We ran hybrid DFT (HSE06) on a Ni atom occupying a Ta lattice site (NiTa) in hexagonal BiTa<sub>7</sub>O<sub>19</sub> (P-6c2, No. 188) (site 2c at 1/3 2/3 0) and found that its (+/2+) charge transition level above the VBM is 1.05 eV, its (+/2+) charge transition level below the CBM is 3.36 eV, its (3−/+) charge transition level above the VBM is 1.08 eV and its (3−/+) charge transition level below the CBM is 3.34 eV.
We ran hybrid DFT (HSE06) on interstitial Ca (Ca<sub>i</sub>) in antiperovskite Ca<sub>3</sub>BiN (Pm-3m, No. 221) (remark: further charges may be stable) and found that its (+/2+) charge transition level above the VBM is 1.02 eV, its (+/2+) charge transition level below the CBM is 0.03 eV, its (0/+) charge transition level above the VBM is 1.05 eV and its (0/+) charge transition level below the CBM is 0.00 eV.
We ran hybrid DFT (HSE06) on interstitial Ru (Ru<sub>i</sub>) in anatase (titanium(IV) oxide) (remark: further charges may be stable) and found that its (2+/3+) charge transition level above the VBM is 2.49 eV, its (2+/3+) charge transition level below the CBM is 1.17 eV, its (0/2+) charge transition level above the VBM is 3.63 eV and its (0/2+) charge transition level below the CBM is 0.03 eV.
When a Ga vacancy (VGa) in monoclinic CuBeGaSe<sub>3</sub> (Cm, No. 8) is calculated with r2SCAN with HSE06 band edges (remark: further charges may be stable), the (3−/2−) charge transition level above the VBM is 1.24 eV and the (3−/2−) charge transition level below the CBM is 0.55 eV.
When Ca on Ga's site next to Zn on Ga's site in wurtzite GaN (P63mc) is calculated with hybrid DFT (HSE06), the (2−/−) charge transition level above the VBM is 1.37 eV and the (2−/−) charge transition level below the CBM is 1.83 eV.
When interstitial H (H<sub>i</sub>) in triclinic CaGe<sub>2</sub>O<sub>5</sub> is calculated with DD-RSH-CAM, the (−/+) charge transition level above the VBM is 5.55 eV and the (−/+) charge transition level below the CBM is 0.80 eV.
When F on Se's site in ThOSe (P4/nmm) is calculated with DD-RSH-CAM, the (0/+) charge transition level above the VBM is 1.76 eV and the (0/+) charge transition level below the CBM is 0.01 eV.
We ran r2SCAN with HSE06 band edges on a Sr vacancy (VSr) in β-strontium carbodiimide (R-3m, No. 166) (remark: further charges may be stable) and found that its (2−/−) charge transition level above the VBM is 1.83 eV and its (2−/−) charge transition level below the CBM is 2.55 eV.
When a F atom occupying an O lattice site (FO) in double perovskite Ba<sub>2</sub>CaTeO<sub>6</sub> is calculated with hybrid DFT (HSE06), the (−/+) charge transition level above the VBM is 3.63 eV and the (−/+) charge transition level below the CBM is 1.59 eV.
We ran r2SCAN with HSE06 band edges on Mo on Zr's site in ZrO2 (P42/nmc) and found that its (2−/−) charge transition level above the VBM is 5.37 eV and its (2−/−) charge transition level below the CBM is 0.34 eV.
When a Ga-on-Ca antisite defect (GaCa) in orthorhombic CaGaO(BO<sub>3</sub>) (Ccc2, No. 37) is calculated with r2SCAN with HSE06 band edges, the (−/+) charge transition level above the VBM is 4.16 eV and the (−/+) charge transition level below the CBM is 1.70 eV.
When a Tm-on-Cu substitution in P-phase Cu2MoS4 is calculated with r2SCAN+rVV10 with HSE06 band edges (remark: further charges may be stable; 4f levels left out), the (+/2+) charge transition level above the VBM is 0.65 eV, the (+/2+) charge transition level below the CBM is 1.17 eV, the (0/+) charge transition level above the VBM is 1.46 eV and the (0/+) charge transition level below the CBM is 0.37 eV.